Relaxed structures from a DFT study of Mo on Si's site at the C core of the Frank partial of vacancy type in SiC (P63mc)

They can include metastable forms and reference structures, such as a clean host or a free molecule. Learned potentials proposed many of the starting structures, and made any amorphous part.

The defect in the dipole's cell (C360MoSi359, charge +2), relaxed in r2SCAN:
720
Lattice="15.9459 -19.0004 0.0069 16.0182 19.0004 0.1043 0 0 12.3107" pbc="T T T"
Si 21.263 -10.883 0.046
C 15.936 -9.073 0.032
Si 19.473 -8.435 0.049
C 14.196 -6.487 0.049
C 21.252 -8.998 0.053
C 19.481 -6.547 0.07
Si 15.985 -5.932 0.066
Si 21.237 -5.865 0.073
C 16.031 -4.059 0.099
C 21.254 -4 0.092
C 10.705 -3.706 0.064
Si 17.798 -3.438 0.105
Si 12.55 -3.343 0.099
C 17.872 -1.565 0.143
Si 21.36 -0.913 0.146
C 9.007 2.899 0.111
C 14.294 3.411 0.145
C 19.493 3.422 0.148
Si 10.75 3.767 0.125
Si 21.251 3.99 0.142
Si 16.038 4.06 0.14
C 10.694 5.614 0.102
Si 7.115 5.754 0.062
C 16.011 5.931 0.115
C 21.276 5.852 0.105
Si 12.466 6.386 0.107
Si 17.774 6.572 0.111
C 7.128 7.654 0.061
C 12.47 8.258 0.09
C 17.768 8.464 0.09
Si 10.663 8.689 0.081
Si 15.993 9.08 0.088
C 10.663 10.566 0.063
C 12.668 -1.508 0.177
Si 10.967 -0.861 0.219
Si 16.137 -0.934 0.15
C 10.99 0.931 0.194
C 16.122 0.93 0.18
Si 14.392 1.555 0.183
Si 19.542 1.552 0.213
C 21.276 0.916 0.298
Mo 8.932 0.866 0.438
C 25.26 0.461 1.347
C 4.437 -0.366 1.41
Si 6.243 0.208 1.353
Si 0.779 0.324 1.443
C 16.782 -16.753 1.482
C 18.618 -14.202 1.529
C 13.233 -14.037 1.506
Si 15.03 -13.487 1.52
C 15.042 -11.569 1.547
C 9.731 -11.097 1.522
Si 13.285 -10.823 1.54
C 7.943 -8.387 1.508
Si 11.514 -8.15 1.542
C 6.156 -5.683 1.491
Si 7.959 -5.249 1.483
C 7.978 -3.337 1.451
C 2.615 -2.908 1.461
Si 4.431 -2.326 1.451
Si 24.229 -1.102 1.538
C 30.891 -0.306 1.548
Si 27.186 0.532 1.483
C 6.356 2.264 1.501
Si 2.658 2.88 1.486
Si 20.402 -13.517 1.555
C 20.403 -11.591 1.577
Si 18.606 -10.996 1.565
C 18.599 -9.098 1.582
C 13.265 -8.928 1.556
C 23.925 -8.747 1.6
Si 16.83 -8.458 1.578
Si 22.118 -8.305 1.596
C 16.845 -6.568 1.601
C 22.118 -6.438 1.609
C 11.518 -6.262 1.559
Si 18.612 -5.938 1.611
Si 13.342 -5.835 1.59
Si 23.866 -5.709 1.6
C 18.647 -4.064 1.637
C 13.394 -3.981 1.632
C 23.845 -3.89 1.597
Si 15.185 -3.42 1.642
Si 20.399 -3.404 1.638
Si 9.791 -3.038 1.6
Si 25.498 -2.975 1.592
C 29.109 -2.932 1.57
C 27.366 2.522 1.567
Si 29.186 3.027 1.582
Si 8.037 3.334 1.638
Si 23.878 3.801 1.577
C 8.028 5.227 1.615
C 23.933 5.648 1.59
Si 25.754 6.003 1.605
Si 9.783 6.109 1.635
Si 20.417 6.508 1.642
C 9.799 7.985 1.621
Si 7.982 8.379 1.603
C 15.123 8.424 1.631
C 20.417 8.391 1.623
Si 23.994 8.72 1.613
Si 13.332 8.947 1.626
Si 18.655 9.075 1.625
C 13.319 10.844 1.607
C 18.639 10.974 1.609
Si 11.511 11.302 1.6
Si 22.197 11.404 1.61
Si 16.855 11.631 1.606
C 11.495 13.216 1.589
C 16.836 13.553 1.588
Si 13.215 14.09 1.583
Si 18.629 14.164 1.587
Si 14.967 16.755 1.563
C 15.267 -1.552 1.683
C 20.491 -1.544 1.678
Si 13.546 -0.915 1.708
Si 18.735 -0.936 1.685
C 13.528 0.926 1.716
C 18.695 0.928 1.741
Si 16.962 1.565 1.715
C 11.669 3.323 1.679
C 16.896 3.439 1.682
C 22.093 3.36 1.686
Si 13.414 3.995 1.676
Si 18.645 4.057 1.682
C 13.371 5.842 1.651
C 18.641 5.932 1.653
Si 15.129 6.54 1.65
C 9.84 -1.161 1.764
Si 11.783 1.516 1.767
Si 22.17 1.515 1.875
C 8.602 -0.203 2.192
C 7.206 -0.638 2.727
Si 24.48 1.276 2.832
C 14.04 -16.691 3.013
Si 15.869 -16.097 3.026
Si 12.381 -13.297 3.049
Si 8.846 -7.858 3.049
C 8.83 -5.953 3.034
Si 5.293 -4.975 3.025
C 5.314 -3.034 2.997
Si 7.134 -2.578 2.963
C 1.7 -0.328 2.981
C 28.059 -0.269 3.046
Si 3.523 0.305 2.966
C 3.581 2.234 3.02
C 15.913 -14.172 3.055
Si 17.709 -13.555 3.071
C 17.717 -11.638 3.098
C 12.384 -11.383 3.074
Si 15.941 -10.969 3.091
Si 21.263 -10.883 3.123
Si 10.637 -10.571 3.064
C 15.935 -9.074 3.109
C 21.252 -8.998 3.13
C 10.6 -8.676 3.074
Si 14.179 -8.367 3.102
Si 19.473 -8.435 3.127
Si 24.798 -8.038 3.14
C 14.196 -6.487 3.125
C 19.482 -6.548 3.147
C 24.8 -6.169 3.138
Si 15.985 -5.932 3.142
Si 10.657 -5.576 3.095
Si 26.521 -5.266 3.135
C 10.698 -3.693 3.136
Si 22.993 -3.315 3.135
C 26.493 -3.337 3.129
Si 28.156 -2.332 3.104
C 23.157 -1.419 3.108
Si 29.956 0.356 3.083
Si 5.393 2.909 3.053
C 24.698 3.094 3.095
Si 26.543 3.325 3.115
C 5.384 4.865 3.086
C 26.601 5.249 3.14
Si 7.113 5.754 3.145
Si 23.075 6.329 3.141
C 7.128 7.654 3.14
C 10.663 10.565 3.141
C 15.973 10.981 3.148
Si 14.173 11.554 3.143
Si 19.531 11.576 3.147
C 14.145 13.494 3.125
C 19.515 13.495 3.13
Si 15.923 14.185 3.124
C 15.897 16.115 3.106
Si 17.713 16.745 3.103
Si 21.237 -5.865 3.15
C 16.03 -4.059 3.174
C 21.254 -4 3.169
Si 17.797 -3.438 3.181
Si 12.546 -3.337 3.171
C 17.87 -1.564 3.217
C 12.664 -1.505 3.237
Si 16.133 -0.934 3.222
Si 21.361 -0.913 3.223
C 16.111 0.931 3.245
C 8.98 2.875 3.192
C 14.29 3.411 3.218
C 19.494 3.422 3.225
Si 10.736 3.763 3.214
Si 21.251 3.99 3.22
Si 16.035 4.059 3.216
C 10.688 5.611 3.182
C 16.01 5.93 3.193
C 21.276 5.852 3.183
Si 12.463 6.383 3.186
Si 17.773 6.572 3.189
C 23.077 8.204 3.15
C 12.469 8.257 3.168
C 17.768 8.463 3.168
Si 10.662 8.688 3.159
Si 21.32 8.951 3.16
Si 15.992 9.079 3.167
C 21.3 10.843 3.151
Si 10.957 -0.865 3.289
C 10.999 0.919 3.33
Si 14.377 1.555 3.252
Si 19.544 1.552 3.288
C 21.278 0.917 3.374
Si 9.195 1.051 3.51
Si 6.301 0.217 4.373
C 25.259 0.461 4.425
C 7.989 -3.336 4.519
C 2.616 -2.908 4.54
Si 4.435 -2.323 4.526
C 4.47 -0.368 4.465
Si 0.774 0.324 4.526
C 16.78 -16.753 4.562
C 18.617 -14.201 4.608
C 13.233 -14.037 4.584
Si 15.03 -13.487 4.598
Si 20.402 -13.517 4.633
C 15.042 -11.569 4.624
C 9.731 -11.097 4.6
Si 18.606 -10.996 4.643
Si 13.285 -10.823 4.617
C 13.265 -8.928 4.633
C 7.944 -8.387 4.587
Si 11.514 -8.148 4.618
C 11.518 -6.259 4.633
C 6.159 -5.683 4.568
Si 7.964 -5.244 4.561
C 29.108 -2.933 4.649
Si 24.229 -1.102 4.616
C 30.888 -0.306 4.629
Si 27.185 0.532 4.561
C 6.344 2.274 4.575
C 27.365 2.522 4.645
Si 2.655 2.881 4.566
Si 14.966 16.754 4.642
C 20.402 -11.591 4.654
C 18.599 -9.098 4.659
C 23.924 -8.747 4.678
Si 16.83 -8.458 4.655
Si 22.118 -8.304 4.674
C 16.845 -6.568 4.677
C 22.118 -6.438 4.687
Si 18.612 -5.938 4.688
Si 13.341 -5.834 4.664
Si 23.866 -5.709 4.678
C 18.648 -4.064 4.713
C 13.395 -3.98 4.703
C 23.844 -3.89 4.675
Si 15.185 -3.419 4.716
Si 20.399 -3.404 4.715
Si 9.808 -3.021 4.688
Si 25.497 -2.975 4.67
Si 29.186 3.027 4.661
Si 8.025 3.319 4.714
Si 23.878 3.801 4.655
C 8.027 5.22 4.694
C 23.933 5.648 4.668
C 13.372 5.843 4.729
C 18.641 5.932 4.731
Si 25.754 6.003 4.683
Si 9.778 6.107 4.715
Si 15.13 6.54 4.728
Si 20.416 6.507 4.72
C 9.798 7.984 4.699
Si 7.982 8.379 4.681
C 15.124 8.424 4.709
C 20.417 8.39 4.703
Si 23.994 8.72 4.691
Si 13.332 8.947 4.704
Si 18.655 9.075 4.705
C 13.319 10.843 4.685
C 18.639 10.973 4.69
Si 11.511 11.302 4.678
Si 22.198 11.405 4.688
Si 16.855 11.631 4.685
C 11.495 13.215 4.667
C 16.836 13.553 4.667
Si 13.215 14.089 4.661
Si 18.629 14.165 4.665
C 15.271 -1.553 4.756
C 20.492 -1.544 4.754
Si 13.548 -0.915 4.776
Si 18.736 -0.937 4.759
C 13.557 0.927 4.798
C 18.695 0.928 4.812
Si 11.824 1.511 4.845
Si 16.961 1.564 4.785
C 11.677 3.322 4.756
C 16.896 3.439 4.756
C 22.093 3.36 4.763
Si 13.415 3.996 4.754
Si 18.645 4.056 4.758
C 9.937 -1.182 4.858
Si 22.169 1.515 4.953
C 8.761 -0.091 5.144
C 7.296 -0.565 5.723
Si 24.479 1.276 5.91
Si 7.173 -2.524 6.011
Si 3.552 0.305 6.033
C 14.04 -16.691 6.092
Si 15.869 -16.096 6.105
C 15.913 -14.172 6.133
Si 17.709 -13.554 6.149
Si 12.381 -13.297 6.127
Si 10.637 -10.571 6.141
Si 8.847 -7.855 6.127
C 8.833 -5.952 6.112
Si 5.307 -4.957 6.1
C 5.342 -3.007 6.069
C 1.715 -0.325 6.056
C 28.059 -0.269 6.125
C 3.585 2.236 6.097
Si 5.395 2.911 6.122
C 17.718 -11.637 6.175
C 12.384 -11.382 6.152
Si 15.942 -10.969 6.168
Si 21.263 -10.883 6.201
C 15.936 -9.074 6.187
C 21.252 -8.997 6.208
C 10.601 -8.676 6.151
Si 14.179 -8.368 6.178
Si 19.473 -8.434 6.204
Si 24.798 -8.037 6.218
C 14.197 -6.488 6.2
C 19.481 -6.547 6.225
C 24.8 -6.169 6.216
Si 15.985 -5.932 6.218
Si 21.236 -5.865 6.228
Si 10.662 -5.578 6.174
Si 26.521 -5.265 6.213
C 16.033 -4.06 6.248
C 21.253 -3.999 6.247
C 10.71 -3.708 6.216
Si 12.554 -3.34 6.247
Si 22.992 -3.315 6.212
C 26.493 -3.337 6.207
Si 28.156 -2.332 6.183
C 23.155 -1.419 6.186
Si 29.956 0.357 6.163
C 24.698 3.094 6.173
Si 26.543 3.326 6.193
C 5.384 4.869 6.164
C 26.601 5.249 6.218
Si 7.114 5.754 6.22
Si 23.075 6.329 6.219
C 7.127 7.655 6.218
C 23.077 8.205 6.229
C 12.47 8.257 6.246
C 17.769 8.464 6.247
Si 10.662 8.688 6.236
Si 21.321 8.953 6.238
Si 15.993 9.081 6.244
C 10.663 10.565 6.219
C 21.302 10.845 6.23
C 15.974 10.983 6.227
Si 14.174 11.555 6.22
Si 19.536 11.582 6.225
C 14.146 13.495 6.204
C 19.525 13.505 6.207
Si 15.925 14.188 6.203
C 15.9 16.117 6.185
Si 17.719 16.748 6.181
Si 17.8 -3.439 6.257
C 17.878 -1.566 6.291
C 12.695 -1.512 6.319
Si 16.144 -0.936 6.294
Si 21.36 -0.913 6.301
C 16.132 0.929 6.321
Si 14.406 1.555 6.323
C 8.991 2.866 6.266
C 14.298 3.412 6.293
C 19.492 3.422 6.302
Si 10.74 3.759 6.287
Si 21.25 3.99 6.297
Si 16.04 4.06 6.292
C 10.691 5.609 6.259
C 16.013 5.931 6.27
C 21.276 5.852 6.261
Si 12.464 6.383 6.263
Si 17.774 6.572 6.266
Si 10.992 -0.869 6.353
C 11.051 0.92 6.41
Si 19.54 1.551 6.365
C 21.275 0.916 6.451
Si 9.236 1.034 6.54
Si 6.355 0.249 7.434
C 4.504 -0.354 7.535
C 25.259 0.461 7.502
C 16.784 -16.752 7.639
C 6.165 -5.673 7.644
Si 7.969 -5.23 7.634
C 8.001 -3.314 7.59
C 2.63 -2.9 7.617
Si 4.456 -2.307 7.598
Si 0.787 0.325 7.602
Si 27.185 0.532 7.639
Si 2.66 2.88 7.642
C 18.618 -14.201 7.685
C 13.233 -14.036 7.662
Si 15.03 -13.487 7.676
Si 20.402 -13.516 7.709
C 15.042 -11.569 7.702
C 20.402 -11.59 7.732
C 9.731 -11.096 7.677
Si 18.606 -10.995 7.721
Si 13.286 -10.823 7.695
C 18.598 -9.097 7.737
C 13.267 -8.929 7.711
Si 16.83 -8.457 7.733
C 7.945 -8.384 7.665
Si 11.516 -8.152 7.695
C 11.523 -6.267 7.709
Si 13.345 -5.839 7.741
Si 25.497 -2.975 7.748
C 29.11 -2.931 7.727
Si 24.228 -1.102 7.694
C 30.894 -0.305 7.706
C 6.356 2.289 7.652
C 27.365 2.522 7.723
Si 29.185 3.028 7.738
Si 23.878 3.801 7.732
C 23.933 5.648 7.746
C 11.496 13.216 7.745
C 16.841 13.558 7.745
Si 13.216 14.091 7.739
Si 18.637 14.173 7.742
Si 14.969 16.756 7.72
C 23.924 -8.746 7.756
Si 22.118 -8.304 7.751
C 16.844 -6.567 7.756
C 22.117 -6.438 7.764
Si 18.611 -5.937 7.766
Si 23.865 -5.709 7.755
C 18.646 -4.064 7.792
C 13.405 -3.987 7.778
C 23.844 -3.89 7.752
Si 15.193 -3.422 7.792
Si 20.398 -3.404 7.793
Si 9.822 -3.02 7.753
C 15.297 -1.558 7.831
C 20.491 -1.544 7.833
Si 13.585 -0.916 7.841
Si 18.735 -0.938 7.839
Si 8.036 3.323 7.773
C 11.692 3.331 7.83
C 16.897 3.438 7.836
C 22.092 3.36 7.841
Si 13.426 4.002 7.829
Si 18.645 4.056 7.837
C 8.03 5.221 7.769
C 13.378 5.847 7.806
C 18.642 5.932 7.809
Si 25.754 6.004 7.76
Si 9.781 6.109 7.789
Si 15.133 6.543 7.805
Si 20.417 6.508 7.798
C 9.798 7.985 7.777
Si 7.983 8.38 7.758
C 15.125 8.426 7.787
C 20.418 8.392 7.781
Si 23.994 8.722 7.769
Si 13.333 8.948 7.781
Si 18.656 9.077 7.782
C 13.32 10.844 7.762
C 18.641 10.977 7.767
Si 11.511 11.303 7.756
Si 22.201 11.412 7.765
Si 16.857 11.634 7.762
C 9.96 -1.18 7.916
C 13.6 0.926 7.87
C 18.697 0.927 7.894
Si 11.881 1.526 7.893
Si 16.965 1.562 7.867
Si 22.167 1.515 8.03
C 8.793 -0.072 8.197
C 7.321 -0.538 8.822
Si 24.479 1.276 8.988
C 5.356 -2.996 9.148
Si 7.189 -2.506 9.086
C 1.73 -0.322 9.133
Si 3.577 0.31 9.106
C 14.041 -16.69 9.169
Si 15.871 -16.096 9.181
C 15.914 -14.172 9.211
Si 17.71 -13.554 9.226
Si 12.381 -13.297 9.205
C 12.384 -11.382 9.229
Si 15.942 -10.969 9.246
Si 10.637 -10.57 9.219
C 10.6 -8.674 9.23
Si 8.847 -7.851 9.204
C 8.834 -5.941 9.19
Si 10.668 -5.586 9.246
Si 5.313 -4.947 9.175
C 28.06 -0.268 9.201
Si 29.958 0.357 9.239
C 3.593 2.239 9.175
Si 5.401 2.917 9.194
C 5.386 4.871 9.242
C 17.718 -11.637 9.253
Si 21.263 -10.883 9.279
C 15.936 -9.073 9.265
C 21.252 -8.998 9.286
Si 14.179 -8.367 9.257
Si 19.473 -8.434 9.282
Si 24.798 -8.037 9.295
C 14.196 -6.487 9.281
C 19.481 -6.547 9.303
C 24.8 -6.168 9.293
Si 15.985 -5.932 9.298
Si 21.236 -5.865 9.306
Si 26.521 -5.265 9.29
C 16.031 -4.059 9.331
C 21.253 -3.999 9.325
C 10.724 -3.718 9.283
Si 12.571 -3.35 9.319
Si 17.799 -3.439 9.338
Si 22.992 -3.315 9.29
C 26.493 -3.336 9.284
Si 28.157 -2.331 9.26
C 23.155 -1.419 9.264
C 9.014 2.886 9.337
C 24.697 3.094 9.25
Si 26.543 3.326 9.271
C 26.601 5.249 9.295
C 10.696 5.617 9.335
Si 7.114 5.754 9.293
C 16.013 5.932 9.348
C 21.276 5.852 9.338
Si 23.075 6.329 9.297
Si 12.468 6.387 9.34
Si 17.775 6.573 9.344
C 7.128 7.655 9.295
C 23.077 8.206 9.306
C 12.471 8.259 9.323
C 17.769 8.465 9.324
Si 10.663 8.689 9.313
Si 21.322 8.956 9.315
Si 15.994 9.082 9.322
C 10.663 10.566 9.296
C 21.305 10.85 9.307
C 15.974 10.984 9.304
Si 14.175 11.556 9.298
Si 19.538 11.586 9.302
C 14.148 13.497 9.281
C 19.531 13.511 9.285
Si 15.928 14.19 9.279
C 15.906 16.12 9.261
Si 17.728 16.752 9.256
C 17.875 -1.566 9.376
C 12.739 -1.525 9.382
Si 11.065 -0.877 9.356
Si 16.141 -0.936 9.381
Si 21.36 -0.913 9.379
C 11.13 0.914 9.446
C 16.133 0.928 9.409
Si 14.408 1.554 9.409
Si 19.541 1.551 9.445
C 14.298 3.411 9.375
C 19.492 3.422 9.381
Si 10.762 3.775 9.359
Si 21.25 3.99 9.375
Si 16.041 4.06 9.372
C 21.275 0.916 9.53
Si 9.349 1.095 9.508
C 4.523 -0.352 10.623
Si 6.379 0.275 10.55
C 25.259 0.461 10.58
C 16.785 -16.752 10.716
C 13.233 -14.036 10.739
C 7.945 -8.384 10.741
C 6.17 -5.664 10.723
Si 7.972 -5.222 10.717
C 8.015 -3.279 10.684
C 2.634 -2.897 10.694
Si 4.46 -2.307 10.676
Si 0.786 0.326 10.674
Si 27.185 0.532 10.716
C 6.367 2.299 10.73
Si 2.661 2.881 10.717
C 18.619 -14.201 10.763
Si 15.03 -13.487 10.753
Si 20.403 -13.517 10.788
C 15.042 -11.569 10.78
C 20.403 -11.591 10.811
C 9.731 -11.096 10.755
Si 18.606 -10.996 10.799
Si 13.286 -10.823 10.773
C 18.599 -9.097 10.815
C 13.266 -8.928 10.79
C 23.924 -8.746 10.833
Si 16.83 -8.458 10.811
Si 22.118 -8.304 10.829
Si 11.515 -8.151 10.775
C 16.844 -6.568 10.835
C 22.117 -6.438 10.842
C 11.52 -6.263 10.792
Si 18.612 -5.938 10.845
Si 13.342 -5.836 10.824
Si 23.865 -5.709 10.833
C 23.844 -3.89 10.83
Si 9.853 -3.065 10.816
Si 25.497 -2.975 10.825
C 29.11 -2.931 10.803
Si 24.228 -1.102 10.771
C 30.894 -0.304 10.781
C 27.365 2.522 10.8
Si 29.186 3.028 10.815
Si 8.047 3.327 10.845
Si 23.878 3.801 10.81
C 8.033 5.224 10.845
C 23.933 5.648 10.824
Si 25.754 6.004 10.838
Si 7.983 8.38 10.836
Si 23.994 8.721 10.846
C 13.32 10.845 10.84
C 18.641 10.978 10.843
Si 11.511 11.303 10.833
Si 22.204 11.414 10.843
Si 16.858 11.635 10.839
C 11.496 13.216 10.822
C 16.842 13.559 10.822
Si 13.216 14.091 10.816
Si 18.638 14.174 10.819
Si 14.97 16.756 10.795
C 18.647 -4.064 10.871
C 13.398 -3.981 10.867
Si 15.189 -3.421 10.876
Si 20.399 -3.405 10.872
C 15.277 -1.555 10.923
C 20.491 -1.544 10.912
C 10.058 -1.219 10.916
Si 13.559 -0.914 10.937
Si 18.735 -0.937 10.92
C 11.688 3.329 10.91
C 16.896 3.439 10.916
C 22.093 3.36 10.919
Si 13.426 4 10.909
Si 18.645 4.056 10.916
C 13.376 5.846 10.884
C 18.642 5.932 10.887
Si 9.784 6.111 10.867
Si 15.133 6.542 10.883
Si 20.417 6.508 10.875
C 9.799 7.986 10.854
C 15.125 8.425 10.864
C 20.417 8.392 10.857
Si 13.333 8.949 10.859
Si 18.656 9.077 10.859
C 13.582 0.926 10.962
C 18.696 0.927 10.975
Si 11.86 1.522 10.979
Si 16.963 1.563 10.951
C 9.151 -0.122 11.1
Si 22.168 1.515 11.109
C 7.196 -0.491 12.089
Si 24.48 1.276 12.065
C 14.041 -16.691 12.246
C 5.344 -2.999 12.229
Si 7.176 -2.515 12.208
C 1.717 -0.325 12.206
Si 3.552 0.308 12.183
Si 15.87 -16.096 12.258
C 15.914 -14.172 12.288
Si 17.71 -13.555 12.304
Si 12.381 -13.297 12.282
C 17.718 -11.638 12.331
C 12.384 -11.382 12.307
Si 15.941 -10.969 12.324
Si 10.637 -10.571 12.297
C 10.6 -8.675 12.308
Si 14.179 -8.368 12.335
Si 8.846 -7.856 12.281
C 8.831 -5.949 12.268
Si 10.66 -5.585 12.332
Si 5.309 -4.955 12.257
Si 28.157 -2.332 12.337
C 23.156 -1.419 12.342
C 28.06 -0.269 12.278
Si 29.957 0.357 12.315
C 3.591 2.236 12.252
Si 5.401 2.911 12.275
C 24.698 3.094 12.328
Si 26.543 3.326 12.348
C 5.387 4.866 12.322
C 15.902 16.118 12.338
Si 17.721 16.748 12.332
Si 24.798 -8.037 12.373
C 24.8 -6.169 12.371
Si 26.521 -5.265 12.367
Si 22.992 -3.315 12.368
C 26.493 -3.336 12.362
C 26.601 5.249 12.373
Si 23.075 6.329 12.374
C 23.077 8.205 12.383
Si 21.321 8.954 12.391
C 21.303 10.847 12.381
C 15.974 10.983 12.38
Si 14.174 11.556 12.375
Si 19.536 11.583 12.38
C 14.146 13.496 12.358
C 19.527 13.508 12.363
Si 15.925 14.188 12.356
